Compound, Symmetry, Theory, Mean atomic volume [Å^3/atom]
Au1 Pt5, #123, PET-OMAD-S (machine-learned potential), 15.3
CuPt, P4/mmm, r2SCAN-L, 13.8
Au4 Sb1 Sn1, #99, HSE06 hybrid DFT, 20.8
Mg1 P3 Sb1 Si2 Zn1, #1, N12, 21.0